First-principles data

Crystal & Symmetry & System & Functional & Mean density of states in a window of roughly ±0.2 eV centred on E$_{F}$ [states/eV per atom] \\
\hline
Bi2 Ca1 S4 & I422, #97 & same cell size and shape as CaIn$_{2}$S$_{4}$ & DFT (r2SCAN) & 0.051 \\
La3 Sb2 Te1 & P$\bar{3}$m1, #164 & - & OFR2 & 0.371 \\
Ge3Si3C2 & Pm & - & GFN1-xTB (tight binding) & 0.155 \\
Al4 Cu1 Ni1 Rh2 & Amm2, #38 & - & DFT (PBEsol) & 0.381 \\